First-principles data

r2SCAN meta-GGA predicts that Ba$_2$Zn$_3$InGe$_4$ (space group No. 115) has an unscreened free-carrier plasma energy ħω_p of 4.62 eV, a lowest principal unscreened plasma frequency of 0.91 eV, a lowest volume plasmon energy E$_p$ of 12.10 eV, an absorptance averaged over the solar spectrum in the opaque limit of 44 %, a daylight transmittance of a 10 nm film of 19 % and a width of the energy range where the principal components of Re ε differ in sign of 0.68 eV.
r2SCAN meta-GGA predicts that SrNiZn2Ga (space group P4/mmm) has an unscreened free-carrier plasma energy ħω_p of 4.16 eV, a lowest principal unscreened plasma frequency of 3.81 eV, a lowest volume plasmon energy E$_p$ of 12.45 eV, an absorptance averaged over the solar spectrum in the opaque limit of 49 %, a daylight transmittance of a 10 nm film of 19 % and a width of the energy range where the principal components of Re ε differ in sign of 0.00 eV.
r2SCAN meta-GGA gives La$_2$Zn (space group No. 12) an unscreened free-carrier plasma energy ħω_p of 2.94 eV, a lowest principal unscreened plasma frequency of 2.89 eV, a lowest volume plasmon energy E$_p$ of 10.96 eV, a plasmonic figure of merit −ε′/ε″ at 633 nm of 0.60, an absorptance averaged over the solar spectrum in the opaque limit of 29 % and a daylight transmittance of a 10 nm film of 21 %.
r2SCAN meta-GGA gives VZn (space group No. 123) an unscreened free-carrier plasma energy ħω_p of 3.65 eV, a lowest principal unscreened plasma frequency of 3.43 eV, a lowest volume plasmon energy E$_p$ of 15.72 eV, an absorptance averaged over the solar spectrum in the opaque limit of 49 %, a daylight transmittance of a 10 nm film of 16 % and a width of the energy range where the principal components of Re ε differ in sign of 0.00 eV.
r2SCAN meta-GGA gives Ca3Ni4Si4 (space group I-43m) an unscreened free-carrier plasma energy ħω_p of 3.12 eV, a lowest volume plasmon energy E$_p$ of 15.74 eV, a plasmonic figure of merit −ε′/ε″ at 633 nm of 0.08, an absorptance averaged over the solar spectrum in the opaque limit of 49 %, a daylight transmittance of a 10 nm film of 29 % and an absorptive part ε$_2$ of the interband dielectric function averaged from 800 to 2500 nm of 19.
r2SCAN meta-GGA gives Mg$_4$IrAg$_3$ (space group No. 123) an unscreened free-carrier plasma energy ħω_p of 6.25 eV, a lowest principal unscreened plasma frequency of 5.41 eV, a lowest volume plasmon energy E$_p$ of 8.19 eV, a plasmonic figure of merit −ε′/ε″ at 633 nm of 0.95, an absorptance averaged over the solar spectrum in the opaque limit of 24 % and a daylight transmittance of a 10 nm film of 27 %.
r2SCAN meta-GGA gives Ir2InSi (space group P2/m) an unscreened free-carrier plasma energy ħω_p of 5.90 eV, a lowest principal unscreened plasma frequency of 5.22 eV, a lowest volume plasmon energy E$_p$ of 20.18 eV, an absorptance averaged over the solar spectrum in the opaque limit of 47 %, a daylight transmittance of a 10 nm film of 29 % and a width of the energy range where the principal components of Re ε differ in sign of 0.00 eV.
r2SCAN meta-GGA predicts that Ba2Zn3GaAl4 (space group P-4m2) has an unscreened free-carrier plasma energy ħω_p of 4.70 eV, a lowest principal unscreened plasma frequency of 3.41 eV, a lowest volume plasmon energy E$_p$ of 11.50 eV, a plasmonic figure of merit −ε′/ε″ at 633 nm of 0.15, an absorptance averaged over the solar spectrum in the opaque limit of 40 % and a daylight transmittance of a 10 nm film of 23 %.
r2SCAN meta-GGA predicts that La$_2$CuPN (space group No. 11) has an unscreened free-carrier plasma energy ħω_p of 2.32 eV, a lowest principal unscreened plasma frequency of 1.59 eV, a lowest volume plasmon energy E$_p$ of 13.25 eV, an absorptance averaged over the solar spectrum in the opaque limit of 64 %, a daylight transmittance of a 10 nm film of 49 % and a width of the energy range where the principal components of Re ε differ in sign of 0.00 eV.
r2SCAN meta-GGA gives Y$_2$RhIr$_3$Si$_4$ (space group No. 115) an unscreened free-carrier plasma energy ħω_p of 4.10 eV, a lowest principal unscreened plasma frequency of 3.72 eV, an absorptance averaged over the solar spectrum in the opaque limit of 46 %, a daylight transmittance of a 10 nm film of 31 % and an absorptive part ε$_2$ of the interband dielectric function averaged from 800 to 2500 nm of 25.
r2SCAN meta-GGA gives Sr$_2$Pd$_4$Ga$_3$ (space group No. 64) an unscreened free-carrier plasma energy ħω_p of 3.47 eV, a lowest principal unscreened plasma frequency of 2.98 eV, a lowest volume plasmon energy E$_p$ of 12.60 eV, a plasmonic figure of merit −ε′/ε″ at 633 nm of 0.47, an absorptance averaged over the solar spectrum in the opaque limit of 37 % and a daylight transmittance of a 10 nm film of 36 %.
r2SCAN meta-GGA predicts that Fe2TaGa (space group Fm-3m) has an unscreened free-carrier plasma energy ħω_p of 3.08 eV, a lowest volume plasmon energy E$_p$ of 20.41 eV, an absorptance averaged over the solar spectrum in the opaque limit of 48 %, a daylight transmittance of a 10 nm film of 26 % and an absorptive part ε$_2$ of the interband dielectric function averaged from 800 to 2500 nm of 30.
r2SCAN meta-GGA gives Hf$_3$Zr$_3$AuSb$_2$ (space group No. 189) an unscreened free-carrier plasma energy ħω_p of 3.03 eV, a lowest principal unscreened plasma frequency of 1.47 eV, a lowest volume plasmon energy E$_p$ of 16.42 eV, an absorptance averaged over the solar spectrum in the opaque limit of 45 %, a daylight transmittance of a 10 nm film of 23 % and a width of the energy range where the principal components of Re ε differ in sign of 0.00 eV.
r2SCAN meta-GGA predicts that Mg$_2$Pd$_5$GaSi$_2$ (space group No. 127) has an unscreened free-carrier plasma energy ħω_p of 4.02 eV, a lowest principal unscreened plasma frequency of 3.33 eV, a lowest volume plasmon energy E$_p$ of 12.63 eV, a plasmonic figure of merit −ε′/ε″ at 633 nm of 0.35, an absorptance averaged over the solar spectrum in the opaque limit of 35 % and a daylight transmittance of a 10 nm film of 31 %.
r2SCAN meta-GGA predicts that La$_3$Au$_8$In$_3$ (space group No. 71) has an unscreened free-carrier plasma energy ħω_p of 3.49 eV, a lowest principal unscreened plasma frequency of 3.13 eV, a lowest volume plasmon energy E$_p$ of 11.07 eV, a plasmonic figure of merit −ε′/ε″ at 633 nm of 0.70, an absorptance averaged over the solar spectrum in the opaque limit of 34 % and a daylight transmittance of a 10 nm film of 32 %.
r2SCAN meta-GGA gives La$_3$Ir$_8$In (space group No. 160) an unscreened free-carrier plasma energy ħω_p of 2.54 eV, a lowest volume plasmon energy E$_p$ of 13.16 eV, a plasmonic figure of merit −ε′/ε″ at 633 nm of 0.37, an absorptance averaged over the solar spectrum in the opaque limit of 36 %, a daylight transmittance of a 10 nm film of 17 % and a width of the energy range where the principal components of Re ε differ in sign of 0.00 eV.
r2SCAN meta-GGA gives LaRhGa$_2$ (space group No. 65) an unscreened free-carrier plasma energy ħω_p of 4.40 eV, a lowest principal unscreened plasma frequency of 2.94 eV, a lowest volume plasmon energy E$_p$ of 13.07 eV, a plasmonic figure of merit −ε′/ε″ at 633 nm of 0.22, an absorptance averaged over the solar spectrum in the opaque limit of 40 % and a daylight transmittance of a 10 nm film of 34 %.
r2SCAN meta-GGA gives LaPdZn6 (space group P4/mmm) an unscreened free-carrier plasma energy ħω_p of 4.89 eV, a lowest principal unscreened plasma frequency of 4.40 eV, a lowest volume plasmon energy E$_p$ of 11.83 eV, a plasmonic figure of merit −ε′/ε″ at 633 nm of 0.88, an absorptance averaged over the solar spectrum in the opaque limit of 27 % and a daylight transmittance of a 10 nm film of 26 %.
r2SCAN meta-GGA predicts that La$_2$TiPt$_3$Si$_4$ (space group No. 115) has an unscreened free-carrier plasma energy ħω_p of 3.15 eV, a lowest principal unscreened plasma frequency of 1.01 eV, a lowest volume plasmon energy E$_p$ of 16.00 eV, an absorptance averaged over the solar spectrum in the opaque limit of 47 %, a daylight transmittance of a 10 nm film of 25 % and a width of the energy range where the principal components of Re ε differ in sign of 0.00 eV.
r2SCAN meta-GGA predicts that BaLa(BO$_3$)$_2$ (space group No. 148) has an unscreened free-carrier plasma energy ħω_p of 0.90 eV, a lowest principal unscreened plasma frequency of 0.65 eV, a lowest volume plasmon energy E$_p$ of 0.58 eV, a transparency bandwidth above the plasmon resonance of 0.33 eV, an absorptance averaged over the solar spectrum in the opaque limit of 89 % and a daylight transmittance of a 10 nm film of 98 %.
r2SCAN meta-GGA gives Ti3GaC (space group P2/m) an unscreened free-carrier plasma energy ħω_p of 2.94 eV, a lowest principal unscreened plasma frequency of 2.47 eV, a lowest volume plasmon energy E$_p$ of 15.28 eV, an absorptance averaged over the solar spectrum in the opaque limit of 48 %, a daylight transmittance of a 10 nm film of 22 % and a width of the energy range where the principal components of Re ε differ in sign of 0.00 eV.
r2SCAN meta-GGA gives Ti6Sb2P (space group P-62m) an unscreened free-carrier plasma energy ħω_p of 1.94 eV, a lowest principal unscreened plasma frequency of 1.77 eV, a lowest volume plasmon energy E$_p$ of 18.44 eV, a plasmonic figure of merit −ε′/ε″ at 633 nm of 0.32, an absorptance averaged over the solar spectrum in the opaque limit of 43 % and a daylight transmittance of a 10 nm film of 30 %.
r2SCAN meta-GGA predicts that Rh$_3$Pt$_2$Ga$_3$ (space group No. 71) has an unscreened free-carrier plasma energy ħω_p of 4.18 eV, a lowest principal unscreened plasma frequency of 3.80 eV, a lowest volume plasmon energy E$_p$ of 20.08 eV, a plasmonic figure of merit −ε′/ε″ at 633 nm of 0.24, an absorptance averaged over the solar spectrum in the opaque limit of 40 % and a daylight transmittance of a 10 nm film of 25 %.
r2SCAN meta-GGA gives BaIr$_2$In$_2$ (space group No. 139) an unscreened free-carrier plasma energy ħω_p of 4.16 eV, a lowest principal unscreened plasma frequency of 3.65 eV, a lowest volume plasmon energy E$_p$ of 11.93 eV, an absorptance averaged over the solar spectrum in the opaque limit of 45 %, a daylight transmittance of a 10 nm film of 25 % and a width of the energy range where the principal components of Re ε differ in sign of 0.00 eV.